Calculated properties

[Ru(C2H4N4)(H2O)5]3+ cation in aqueous media, octahedral, doublet, ligand bound by 1 ring N, protonated at ring N; ligand, in any protonation state: 3-amino-1,2,4-triazole by B3LYP-D4/C-PCM with no outer waters => Ru–N(ring) bond length 1.980 Å, shortest ruthenium–water bond length 2.043 Å, longest Ru–water bond distance 2.113 Å